Q: What does PET-OMAD-S (machine-learned potential) give for fluorite-type MgH2?
A: The relative energy (rutile phase = 0) is 76.47 meV/atom.